{"formula": "ReFeNi", "sg": "P3m1, trigonal", "xc": "DFT (LDA)", "remark": "not the ground state", "average DOS within approximately ±0.2 eV of the Fermi level [states/eV per atom]": 1.188, "Fermi velocity averaged over the Fermi surface [10⁵ m/s]": 3.082, "maximum local spin moment [μB]": 0.000}
{"formula": "ZrSnS2Te2", "sg": "P3m1", "case": "+0.75% uniaxial strain along [11-20]", "xc": "HSE06+D3(BJ)", "average DOS within approximately ±0.2 eV of the Fermi level [states/eV per atom]": 0.086, "energy difference ΔE with respect to the unstrained lattice [meV atom⁻¹]": 0.299, "tension-positive uniaxial stress [GPa]": 0.538}
{"formula": "HfTa2NbC4", "sg": "Pmmm, orthorhombic", "xc": "DFT-PBEsol", "average DOS within approximately ±0.2 eV of the Fermi level [states/eV per atom]": 0.311, "isotropic shear modulus μ (Hill approximation) [GPa]": 228.3, "polycrystalline Young's modulus (Hill) [GPa]": 551.5, "Hill-averaged Poisson ratio": 0.208, "isotropic aggregate VP [km s⁻¹]": 7.011, "isotropic aggregate VS [km s⁻¹]": 4.259}
{"formula": "V3Mo5", "sg": "P4/mmm, tetragonal", "case": "biaxial ε∥ = -1.5%, (001) plane", "xc": "DFT-HSE06", "average DOS within approximately ±0.2 eV of the Fermi level [states/eV per atom]": 0.435, "energy difference ΔE with respect to the unstrained lattice [meV atom⁻¹]": 11.23, "average in-plane normal stress (+ tensile, − compressive) [GPa]": -8.575}
{"formula": "WPtAg", "sg": "P4/nmm", "case": "+1.2% biaxial strain in the (001) plane", "xc": "DFT-PBEsol", "average DOS within approximately ±0.2 eV of the Fermi level [states/eV per atom]": 0.394, "energy difference ΔE with respect to the unstrained lattice [meV atom⁻¹]": 5.271, "average in-plane normal stress (+ tensile, − compressive) [GPa]": 4.388}
{"formula": "ScNbGe", "sg": "P4/nmm", "xc": "DFT-PBEsol", "average DOS within approximately ±0.2 eV of the Fermi level [states/eV per atom]": 1.035, "intraband plasma frequency ωp (isotropic average) [eV]": 3.727, "intraband plasma frequency ωp (E ∥ ab) [eV]": 3.767, "Drude plasma energy ħω_p along the c axis [eV]": 3.645, "bulk resistivity × MFP, directional mean [10⁻¹⁶ Ω m²]": 11.09, "ρ0λ within the basal plane [10⁻¹⁶ Ω m²]": 11.57}
{"formula": "CaC2-type YC2", "case": "uniaxial strain ε = +1% along [110]", "xc": "N12", "average DOS within approximately ±0.2 eV of the Fermi level [states/eV per atom]": 0.257, "Fermi velocity averaged over the Fermi surface [10⁵ m/s]": 9.218, "energy difference ΔE with respect to the unstrained lattice [meV atom⁻¹]": 1.049, "tension-positive uniaxial stress [GPa]": 2.064}
{"formula": "Pb2Fe2OS2F2", "sg": "I4/mmm, tetragonal", "case": "at the lattice parameters of Ba2Fe2OS2F2", "xc": "DFT-r2SCAN", "remark": "doubtful: the run may have ended in a false, metastable or unconverged electronic or spin state", "average DOS within approximately ±0.2 eV of the Fermi level [states/eV per atom]": 0.246, "spin polarization around the Fermi energy [%]": -100}
{"formula": "ZrMoSi", "sg": "Fmmm, orthorhombic", "xc": "DFT (LDA)", "average DOS within approximately ±0.2 eV of the Fermi level [states/eV per atom]": 0.759}
{"formula": "In2Ga3As4Bi", "sg": "I-4m2", "xc": "DFT-r2SCAN", "average DOS within approximately ±0.2 eV of the Fermi level [states/eV per atom]": 0.062}
{"formula": "Ti2RhCuAl2", "sg": "P-6m2", "xc": "r2SCAN+SOC", "average DOS within approximately ±0.2 eV of the Fermi level [states/eV per atom]": 0.793}
{"formula": "BaLaTe2", "sg": "R-3m, rhombohedral", "case": "biaxial ε∥ = +1%, (0001) plane", "xc": "SOGGA", "average DOS within approximately ±0.2 eV of the Fermi level [states/eV per atom]": 0.479, "Fermi velocity averaged over the Fermi surface [10⁵ m/s]": 5.543, "energy difference ΔE with respect to the unstrained lattice [meV atom⁻¹]": 1.165, "average in-plane normal stress (+ tensile, − compressive) [GPa]": 0.514}
{"formula": "SrZrPd2", "sg": "P4/mmm", "xc": "DFT-r2SCAN", "average DOS within approximately ±0.2 eV of the Fermi level [states/eV per atom]": 0.588, "Fermi velocity averaged over the Fermi surface [10⁵ m/s]": 4.449}
{"formula": "B2 CoGa", "sg": "Pm-3m", "case": "+1% biaxial strain in the (111) plane", "xc": "N12-SX", "average DOS within approximately ±0.2 eV of the Fermi level [states/eV per atom]": 0.258, "Fermi velocity averaged over the Fermi surface [10⁵ m/s]": 5.487, "energy difference ΔE with respect to the unstrained lattice [meV atom⁻¹]": 2.715, "average in-plane normal stress (+ tensile, − compressive) [GPa]": 4.020}
{"formula": "SrGa3", "sg": "R-3m", "xc": "DFT-r2SCAN", "average DOS within approximately ±0.2 eV of the Fermi level [states/eV per atom]": 0.293, "Fermi velocity averaged over the Fermi surface [10⁵ m/s]": 8.037, "intraband plasma frequency ωp (isotropic average) [eV]": 4.781, "intraband plasma frequency ωp (E ∥ ab) [eV]": 5.021, "Drude plasma energy ħω_p along the c axis [eV]": 4.259, "bulk resistivity × MFP, directional mean [10⁻¹⁶ Ω m²]": 18.82}
{"formula": "Rh3Ga", "sg": "P63/mmc, hexagonal", "xc": "DFT-HSE06", "average DOS within approximately ±0.2 eV of the Fermi level [states/eV per atom]": 0.497, "isotropic shear modulus μ (Hill approximation) [GPa]": 62.15, "polycrystalline Young's modulus (Hill) [GPa]": 171.9, "elastic constant C11 [GPa]": 348.5, "elastic constant C12 [GPa]": 229.0, "elastic constant C13 [GPa]": 148.6}